DFT results

r²SCAN predicts that orthorhombic InZn₃ in Cmcm has an interband ε2 (0.5 eV) of 112, an interband ε2 (0.75 eV) of 78, an interband ε2 (1 eV) of 56, an interband ε2 (1.25 eV) of 47, an interband ε2 (1.5 eV) of 41 and an interband ε2 (2 eV) of 36.

r²SCAN predicts that hexagonal CuNiNb in P-6m2 (remark: metallic, and in good metals electrons carry most of the heat) has a bulk over shear modulus of 2.90, a longitudinal sound speed of 5.67 km/s, a transverse sound speed of 2.75 km/s, a mean sound speed of 3.09 km/s, a Debye temperature of 390 K and a minimum lattice thermal conductivity of 1.1 W/(m K).

r²SCAN gives B2 NiGa in Pm-3m an interband ε2 (3 eV) of 7.1 and an interband ε2 (5 eV) of 7.1.

r²SCAN predicts that hexagonal Pd₄LaCaGe₂ in P-6m2 has a field gradient Vzz (Ca) of -2.02 ×10²¹ V/m², a field gradient's asymmetry (Ca) of 0.00, a quadrupole coupling size (Ca) of 1.99 MHz, a highest NQR line (Ca) of 0.427 MHz, a field gradient Vzz (La) of -12.7 ×10²¹ V/m² and a field gradient's asymmetry (La) of 0.00.

r²SCAN gives trigonal AmCs₃Sb₂O₆ in P-3m1 a nearest neighbours (Sb–O) of 1.94 Å, a nearest neighbours (Am–O) of 2.37 Å and a nearest neighbours (Cs–O) of 3.18 Å.

r²SCAN gives Hf5ZrN6 in C2/m a states at the Fermi level per eV per atom of its element (Hf 5d) of 0.43, a states at the Fermi level per eV per atom of its element (Zr 4d) of 0.60 and a states at the Fermi level per eV per atom of its element (N 2p) of 0.10.

HSE gives monoclinic MnAcGeO₅ in C2/c a calculated least direct gap of 3.91 eV and a calculated band gap with spin-orbit coupling of 3.60 eV.

r²SCAN predicts that tetragonal GaNiV₂ in P4/mmm has a reflectance (450 nm) of 53 %, a reflectance (550 nm) of 53 %, a reflectance (633 nm) of 56 % and a reflectance (650 nm) of 56 %.

r2SCAN+rVV10 gives rhombohedral Y₂N in R-3m a states at the Fermi level of 0.34 per eV per atom.

r2SCAN+rVV10 shifted to the HSE06 gap predicts that triclinic C₁₅H₁₄O₄S in P-1 has a refractive index at long wavelengths of 1.78, an electronic permittivity of 3.15, a refractive index at 589 nm of 1.83, a birefringence at long wavelengths of 0.217, a birefringence at 589 nm of 0.246 and a Abbe number of 18.

r2SCAN+U predicts that CaMn4O8 in R-3m has an absorption of a small sphere in water (400 to 700 nm) of 2.4 μm²/μm³ and an absorption of a small sphere in water (700 to 1350 nm) of 2.2 μm²/μm³.

r²SCAN predicts that monoclinic PuRb₂F₇ in C2/c has a sizes of spin moments (with spin-orbit coupling, Pu) of 2.54 μB and a net spin moment (with spin-orbit coupling) of 2.84 μB per formula unit.